{"compound": "AlCa2Cu3Ga4", "space_group": "No. 115", "method": "r2SCAN", "width of the energy range where the principal components of Re ε differ in sign [eV]": 0.00, "interband ε_2 averaged over 800–2500 nm": 33}
{"compound": "CuLaSb2", "space_group": "No. 129", "method": "r2SCAN+rVV10", "imaginary part of the interband dielectric function at 3 eV": 18, "imaginary part of the interband dielectric function at 5 eV": 8.2}